Li7Ag32AuF40 [P2, No. 3] / DFT-r2SCAN / formation energy from the elements: -1.47 eV per atom
CuMgTiNbO6 (0001) [R-3, No. 148], on: cation / r2SCAN+U / E_ads (H2O, metal/metalloid ion site): -0.54 eV / E_ads (NH3, metal/metalloid ion site): -0.90 eV / relative energy of adsorption ΔE_ad(H2O) − ΔE_ad(NH3) at a surface metal or metalloid ion: 0.36 eV
Zr13Hg6N8 (0001) [R-3m, No. 166] / DFT-r2SCAN / r²SCAN adsorption energy E_ads of molecularly adsorbed H2O: -0.26 eV
Ni2V4MoO15 [C2/m], (001) surface / HSE06, as a correction to r2SCAN+rVV10 / HSE06 ionization potential: 9.75 eV